{"formula": "P substituting for Sc at the Σ3 (112)[1-10] symmetric tilt grain boundary in L12 Al3Sc", "case": "0.61 solutes per nm² of boundary", "xc": "r2SCAN meta-GGA", "remark": "not checked against measurements", "segregation energy from the same sort of site in bulk Al3Sc (negative if bound) at the most stable site [eV]": -2.06}
{"formula": "rhombohedral lanthanum aluminum oxide", "sg": "R-3c, No. 167", "case": "interstitial N diffusion, path: the lowest for long-range travel, charge -1", "xc": "HSE06 hybrid DFT", "remark": "not checked against measurements", "migration barrier Em [eV]": 1.39}
{"formula": "a-In–Ga–Zn–O with cation ratio In:Ga:Zn = 1:1:2", "case": "O atom (bonded to 1 In and 2 Zn at 1.88 to 2.08 Å), pristine, quenched model 3", "xc": "r2SCAN meta-GGA", "remark": "such values missed their lab check; a learned potential made the glass", "¹⁷O QCC (C_Q) [MHz]": 4.40, "EFG asymmetry parameter η": 0.54}
{"formula": "α-cristobalite SiO2(101) with 4.9 single silanols per nm²", "case": "etch step (*O)Si(CH3)3 + HF(g) + NH3(g) → *OH + NH3(g) + SiF(CH3)3(g) (HF breaking the last Si-O back bond, with NH3 as the proton's relay), 1.63 nm² cell", "xc": "HSE06-D3(BJ)//r2SCAN+rVV10 with a CCSD(T) cluster correction", "remark": "not checked against measurements", "simultaneous adsorption energy of both reactant molecules (below zero when bound) [eV]": -1.51}